Ru grain boundary on (112̄1) with interstitial hole 3 occupied by S by PET-MAD (a learned potential) => average segregation energy per defect -0.0385 eV, grain boundary energy (GBE) 0.651 J m-2, volume expansion per unit boundary area 0.705 Å
O hopping along Si⁰-Si³⁺-BH(for O) at a Si(111)/SiO2 interface, model E (entry 50: Si-Si 2.34 Å, Si-O-Si 136°) at -1.5% strain with charge +1 by DFT-HSE06 => reaction energy ΔE for the diffusion step -0.704 eV, migration barrier Em 2.07 eV
Si diffusion step along the Si(I)-O-Si(IV) bridge at the Si(110)-SiO₂ boundary (structure A, across 28, 150° Si-O-Si angle) by DFT-HSE06 => formation energy (reference: atom in c-Si) 2.24 eV, reaction energy ΔE for the diffusion step 1.07 eV, migration barrier Em 2.49 eV
Se diffusion via Si⁰–Si¹⁺–PH (PH substituted for O) at the SiO₂/Si(111) interface (model E, entry 21, d(Si–Si) = 2.38 Å, ∠Si–O–Si = 127°) by DFT-HSE06 => reaction energy ΔE for the diffusion step 0.409 eV, migration barrier Em 2.18 eV
adsorbed oxygen on the (111) face of platinum held at a strain of +2% and exposed to 1000 L of O₂ at T = 250 K by kinetic Monte Carlo on the mean of r²SCAN and BEEF-vdW => oxygen coverage 0.25 ML
oxygen adsorbed on Tc(0001) by BEEF-vdW (VASP) => O adsorption energy at 1/4 ML coverage -3.44 eV, adsorption energy of oxygen on increasing the coverage from 1/4 to 1/2 ML -3.23 eV, differential Ead of O (θ from 1/2 to 1 ML) -2.85 eV, work function change at 1/4 ML 0.29 eV
As hopping along Ge(for Si³⁺)-NH(for O)-Si⁴⁺ at a Si(111)/SiO2 interface, model A (across 33: Si-O-Si 149°) at -5.0% strain by HSE06 (CP2K, on a learned potential's structure, spin orbit: False) => formation energy (reference: atom in c-Si) 2.09 eV, reaction energy ΔE for the diffusion step 1.58 eV
carbon replacing silicon at site 3 (surrounded by 1 Pt and 3 Si) in atomic plane 1 of sample 1 of an amorphous Pt₀.₅₀Si₀.₅₀ contact on silicon by r²SCAN (VASP, relaxed) => segregation energy with respect to a bulk site 0.395 eV, change in electron barrier height (ΔΦB,n) 0.0518 eV, extra volume due to the impurity atom -14.0 Å^3
the insertion of SiH(NH2) into H3C-SiH3 by HSE06 (Psi4) => insertion barrier relative to separated reactants 96.07 kJ mol⁻¹, ΔE_rxn -153.72 kJ mol⁻¹, singlet–triplet gap of the inserting species 147.60 kJ mol⁻¹
oxygen on a monolayer of Pt on Pt on Ag(111) at +4% strain by PET-MAD (a learned potential) => O adsorption energy at 1/4 ML coverage -2.83 eV, adsorption energy of oxygen on increasing the coverage from 1/4 to 1/2 ML -2.39 eV, differential Ead of O (θ from 1/2 to 1 ML) -1.52 eV, perpendicular O vibrational frequency at 1/4 ML 349 cm^-1
As substituting for Si on the film side of the interface between Si and amorphous Ti₀.₅₀Si₀.₅₀ (sample 11, site 7, coordinated by 5 Ti and 3 Si) by PET-MAD (a learned potential, unrelaxed) => segregation energy with respect to a bulk site 0.202 eV
a Σ5(210) grain boundary in Cu, second form, with C in hole 1 and O in hole 2 and O in hole 3 by PET-MAD (a learned potential) => average segregation energy per defect -0.78 eV, grain boundary energy (GBE) -0.256 J m-2, volume expansion per unit boundary area 0.957 Å
indium impurity occupying germanium site 3 in plane 2, surrounded by 1 Ge and 3 Si, at an amorphous Ti₀.₅₀(Si,Ge)0.50 contact on Si₀.₅Ge₀.₅ (sample 7) by r²SCAN (our DFT code, unrelaxed, spin orbit: False) => segregation energy with respect to a bulk site -0.273 eV, change in electron barrier height (ΔΦB,n) 0.620 eV
Sb substituting for Ge in the amorphous Ti₀.₅₀(Si,Ge)0.50 contact film on Si₀.₅Ge₀.₅ (site 9 with 4 Ti, 1 Ge and 1 Si neighbors, wide sample 6) by a tunnelling model on r²SCAN (VASP, relaxed, spin orbit: False) => log₁₀[ρc/(Ω cm²)] -8.81
oxygen adlayer on an Ir(111) slab strained by +3% by BEEF-vdW (VASP, free layers: 2, k points: 12, layers: 4) => O adsorption energy at 1/4 ML coverage -1.72 eV, adsorption energy of oxygen on increasing the coverage from 1/4 to 1/2 ML -1.32 eV, differential Ead of O (θ from 1/2 to 1 ML) -0.688 eV, work function change at 1/4 ML 0.10 eV, perpendicular O vibrational frequency at 1/4 ML 412 cm^-1
Se jump across Si(II)-O-Si(IV) bridge no. 21 (bond angle 150°) in model B of the SiO₂/Si(001) interface by PET-MAD (a learned potential) => reaction energy ΔE for the diffusion step 0.438 eV, migration barrier Em 0.888 eV